compound, case, theory, remark, result
"adsorbed atomic I on Al/Sc-terminated, (111)-oriented Al3Sc predosed with N to a coverage of 12.1 × 10¹⁴ atoms/cm²", 1.16 nm² cell, rev-vdW-DF2, the surface itself rearranges; the layer has a lower arrangement that the search missed; may include a further rebuilding of the surface, smallest bond length between I of the adsorbate and Al of the surface 2.75 Å; smallest bond length between I of the adsorbate and Sc of the surface 3.38 Å
SiH2I2 on bare alpha-Al2O3(0001), "coverage 0.73 per nm², intact", r2SCAN+rVV10, "at best metastable, as a reacted form is lower in r2SCAN+rVV10", shortest I_ads–Al_surf bond distance 2.90 Å; shortest H_ads–Al_surf bond distance 1.78 Å; shortest Si_ads–O_surf bond distance 1.69 Å; largest Δd(I-Si) on adsorption 0.187 Å; largest Δd(Si-H) on adsorption 0.168 Å
Al(CH3)3I surface species on an Al3Ti(110) slab with aluminum termination, -, rev-vdW-DF2, -, "smallest bond length between I of the adsorbate and Al of the surface 2.74 Å; r_max(Al–C), adsorbate-internal bonds 2.04 Å; Al–I bond length in the adsorbate 2.87 Å"